First-principles data

We ran r2SCAN+rVV10 on BaPbMgO2Br2 (space group Cm) and found that its E_f is -2.3 eV atom⁻¹.